Simulation summary

At the MACE-MPA-0 (machine-learned potential) level, a (110) slab of Hf₅Mn₄Ru (P4/mmm) (4.4 Å thin film) shows an E_surf of 1.85 J/m2. At the rigid-ion Morse (force field) level, a (001) slab of GeO₆Ti₂ (P4₂/mnm) (4.4 Å thin film) shows an E_surf of 2.59 J/m2. According to GAM, a (101̄0) slab of In₃Pd₂PtY₃ (P6̄2m) (6.6 Å thin film) (remark: doubtful: it includes the strain energy of another functional's geometry) has an E_surf of 1.26 J/m2. At the PBEsol level, the (100) surface of ZrTaAg (P4/nmm) (8.5 Å film) shows an E_surf of 2.05 J/m2. According to HSE06, a (001) slab of HfPo (Fm3̄m) (5.9 Å thin film) (remark: doubtful: it includes the strain energy of another functional's geometry) has an E_surf of -0.60 J/m2. At the r2SCAN level, the (10-11) surface of Mg2Ga (P63/mmc) (10.6 Å film) shows an E_surf of 0.63 J/m2. At the PBEsol level, a (112̄0) slab of BaGaInPd (R3m) (8.9 Å thin film) shows an E_surf of 0.73 J/m2. At the r2SCAN level, a (001) slab of Co₃FeGe (Cmcm) (4.0 Å thin film) shows an E_surf of 1.98 J/m2.